Simulation summary

We ran BEEF-vdW on In2AlGaSe6 (P1) (uniaxial [001] strain of +1.5%) and found that its conduction-band effective mass is 0.17 m_0.